Calculated properties

crystal; space group; functional; result
LiTaCoAl; F-43m, #216; HSE06 hybrid DFT; "Hill shear modulus 117.7 GPa; polycrystalline Young's modulus (Hill) 287.1 GPa; elastic stiffness coefficient c11 301.1 GPa; elastic stiffness coefficient c12 105.6 GPa; elastic stiffness coefficient c44 133.2 GPa; ν_VRH 0.220"
ZrV4Ru5; P4/mmm; MACE-MPA-0 (machine-learned potential); "Hill shear modulus 69.17 GPa; polycrystalline Young's modulus (Hill) 186.8 GPa; elastic stiffness coefficient c11 287.2 GPa; elastic stiffness coefficient c12 154.5 GPa; elastic stiffness coefficient c13 167.8 GPa; elastic stiffness coefficient c33 315.7 GPa"
Co4Pt2Cu; R-3m; EAM (force field); "Hill shear modulus 54.59 GPa; polycrystalline Young's modulus (Hill) 148.0 GPa; elastic stiffness coefficient c11 267.9 GPa; elastic stiffness coefficient c12 139.7 GPa; elastic stiffness coefficient c13 113.5 GPa; elastic stiffness coefficient c33 266.6 GPa"
Y5PdCu4; P4/mmm, #123; PET-OMAD-S (machine-learned potential); "Hill shear modulus 33.29 GPa; polycrystalline Young's modulus (Hill) 87.09 GPa; elastic stiffness coefficient c11 115.6 GPa; elastic stiffness coefficient c12 55.98 GPa; elastic stiffness coefficient c13 55.59 GPa; elastic stiffness coefficient c33 115.1 GPa"